Simulation summary

Q: What does r²SCAN+rVV10 give for the reaction Si-Si + NH3 → Si-NH2 + H-Si of one molecule with one Si-Si bond in amorphous SiOₓ with x = 1.75 (modelled as Si40O70) (at one 2.37 Å bond picked for a low transition state, with the attacked Si bonded to 3 O and 1 Si, and the leaving Si to 3 O and 1 Si at angles of 107°, 110° and 112° to the bond) (remark: this method missed its lab check on reaction energies; the glass is a bond-switching model)?
A: The reaction Gibbs energy at 25 °C and 1 bar partial pressure of each gas is -0.22 eV, the reaction Gibbs energy at 400 °C and 1 bar partial pressure of each gas is 0.37 eV and the reaction Gibbs energy at 900 °C and 1 bar partial pressure of each gas is 1.11 eV.

Task: estimate the r²SCAN + one-dimensional multiphonon theory with HSE06 coupling result for the complex formed by substitutional Pt and the C interstitial in diamond cubic Si (total spin moment of 1 μB in the +1 charge state and 0 μB in the 0 charge state, with a metastable structure in the +1 charge state) (remark: the same atoms are lower as another defect; the spin is unsure; such values missed their lab check badly, and real capture can be far faster).
Answer: direct non-radiative multiphonon capture cross-section for holes at 300 K, defect initially in charge state 0 6.2e-15 cm²

Task: estimate the DFT (r2SCAN) result for Ta diffusion along the Σ5 (210)[001] symmetric tilt grain boundary in fcc Ir (remark: this method missed its lab check).
Answer: diffusion barrier of the Ta_IrV_Ir pair along [001] 1.87 eV, diffusion barrier of the Ta_IrV_Ir pair along [1-20] 1.91 eV, Ta interstitial(cy) migration barrier along [001] 1.93 eV and Ta interstitial(cy) migration barrier along [1-20] 2.41 eV

Q: What does DFT (r2SCAN) give for diffusion of interstitial He in zinc-blende GaP (path: the lowest for long-range travel, charge 0) (remark: not checked against measurements)?
A: The lowest eigenvalue of the saddle-point elastic dipole tensor relative to the orientation-averaged ground state (positive for lattice expansion) is -2.5 eV, the ΔP<sub>2</sub> (ΔP<sub>1</sub> ≤ ΔP<sub>2</sub> ≤ ΔP<sub>3</sub>), principal values of the saddle-point elastic dipole minus the orientation-averaged ground-state dipole, positive = expansive is 3.2 eV and the largest eigenvalue of ΔP<sub>ij</sub> = P<sub>ij</sub>(saddle) − ⟨P<sub>ij</sub>(ground state)⟩ averaged over orientations (positive for lattice expansion) is 3.2 eV.